Computed values

Task: estimate the r²SCAN result for Tm4Ni2InGe4 (space group C2/m, #12).
Answer: enthalpy of formation -0.85 eV atom⁻¹

Task: estimate the GGA-PBEsol result for KLu2Au3 (space group P4/mmm).
Answer: electrical resistivity at 300 K 37.0 μΩ-cm

Task: estimate the HSE result for Pb3O2(CO3) (space group Pnma).
Answer: calculated band gap 3.32 eV

Q: What does r²SCAN give for RuOsB2 (space group P-3m1)?
A: The calculated band gap is 0.00 eV.